* bare Co(0001), surface Co atom (bonded to 9 Co, and to Cl of the adsorbate; 0.1 Å above the adsorbate-free surface's top heavy atom; one of 4 alike) beside intact adsorbed TaCl5, coverage 1.19 per nm²: r2SCAN+rVV10 shortest bond length Co-Co 2.42 Å, longest bond length Co-Co 2.50 Å, bond length Co-Cl (to the adsorbate) 2.42 Å